Simulation summary

[PET-OMat-S (machine-learned potential)] Ni2BC (#38), SL with (m, n) = (3, 3) (remark: doubtful: the cell is unstable against strain in DFT): bulk elastic modulus = 216 GPa
[DFT-LDA] BaSrCu6Si2 (#115), SL with (m, n) = (1, 1): density of electronic states g(E) within roughly 0.4 eV on either side of the Fermi level = 0.415 states/eV per atom
[LAK] HfZrCN (#187), SL with (m, n) = (2, 2): density of electronic states g(E) within roughly 0.4 eV on either side of the Fermi level = 0.272 states/eV per atom
[rVV10] NbP2 (C2/m): calculated bandgap energy = 0.00 eV